Simulation summary

| Formula | Space group | System | experiment | Theory | Remark | Formation energy per atom [eV/atom] |
|---|---|---|---|---|---|---|
| monoclinic YInSc₅N₇ | Cm | - | - | PET-MAD-S 1.6+D3(BJ) (machine-learned potential) | - | -1.92 |
| 3R-WS₂ | R3m | - | WS2 (C7, P63/mmc): formation enthalpy -0.8962 eV/atom (298.15 K) | DFT-LDA | - | -1.04 |
| hexagonal CaLaSn | P6₃/mmc | - | - | PET-MAD-S 1.6 (machine-learned potential) | - | -0.70 |
| tetragonal ScAlN₂ | I4₁/amd | - | - | GGA-PBEsol | - | -1.62 |
| Ga2AlAs2Sb | Cm | - | - | r2SCAN meta-GGA | doubtful: it includes the strain energy of another functional's geometry | -0.40 |
| monoclinic GeHfN₂O | Cm | - | - | SevenNet-l3i5 (machine-learned potential) | - | -1.33 |
| Cu2SnBi | P-6m2 | - | - | optB88-vdW | - | 0.15 |
| Mo5WRe2 | P-4m2 | - | - | SevenNet-0 (machine-learned potential) | - | -0.12 |
| rhombohedral CdZnO₂ | R3m | - | - | GGA-PBEsol | - | -1.20 |
| rhombohedral GeSb₂Se₂Te₂ | R3m | 2D sheet, 1-layer | - | MS2 | doubtful: it includes the strain energy of another functional's geometry | -0.12 |
| spinel FeSc₂S₄ | - | - | - | GGA-PBE | - | -1.43 |
| 3R-NbS2 | R3m | - | NbS2 (phase not stated): formation enthalpy -356 kJ/mol (298.15 K) | PET-OMat-S (machine-learned potential) | doubtful: it includes the strain energy of another functional's geometry | -1.00 |